DFT results

[HSE06+D3] Bi2Se2IBr (Pm), +2.4% uniaxial strain along [001]: calculated E_g = 1.85 eV
[TPSS] Rh2Sn3Si (Fmm2): calculated E_g = 0.00 eV
[rMS-RPBEl] InAlGa2S6 (Cm): calculated E_g = 1.51 eV
[RS-DDH] ScInAlN3 (P3m1), +2% biaxial strain in the (0001) plane: calculated E_g = 2.70 eV